C2Ti3Zn MAX phase, Zr-for-Ti substitution (3-fold site), 1 out of 24; SevenNet-0 (machine-learned potential); substitution energy 0.5 eV
Ag2S (Cmcm), Cu-for-Ag substitution (6-fold site), 1 out of 16; LDA; substitution energy -0.1 eV